Computed values

Ir3In (I4/mmm) was studied in r2SCAN meta-GGA, where its phonon-limited basal-plane resistivity at 300 K equals 27.71 μΩ-cm, its c-axis resistivity due to electron-phonon scattering at 300 K equals 62.67 μΩ-cm, its total EPC strength λ equals 0.499 and its electron mean free path (EMFP) at 300 K equals 8.287 nm.